Calculated properties

## CaF2 (P42/mnm, No. 136)
PBEsol results
density: 2.755 g/cm³
mean distance to the nearest neighbour: 2.242 Å
lattice constant a: 5.155 Å
lattice constant c: 3.541 Å
shortest distance from Ca to another atom: 2.242 Å
expt.: CaF2 (cubic, Fm-3m): density 3.18 g/cm³ (293 K)

## Cs5RbCl6 (P-3m1)
PBEsol results
volume: 40 Å³ per atom